First-principles data

With r2SCAN, we obtain for Ca4N2Se (Cmcm) a cell parameter a of 3.734 Å, a unit-cell parameter b of 12.24 Å and a c-axis length of 12.16 Å.

Calculations on Cd4HgSeTe4 (Imm2) with HSE06 yield a cell parameter a of 4.589 Å, a unit-cell parameter b of 22.95 Å, a c-axis length of 6.465 Å, a density ρ of 6.045 g/cc, a nearest-neighbor distance averaged over all atoms of 2.771 Å and an average distance from Cd to its 4 nearest neighbors of 2.814 Å.

With r2SCAN, we obtain for Sn substituting for Nb in A15 Nb3Ge (Pm-3n) (1 in 24) a cell parameter a of 5.164 Å, a doped-site bond distance d_avg, averaged over the 14 nearest neighbours of 3.068 Å and a ΔV_atom/V_atom of 0.988 %.

Calculations on the La-Y-Ga-Al compound LaYGaAl (F-43m) with r2SCAN yield a cell parameter a of 7.380 Å.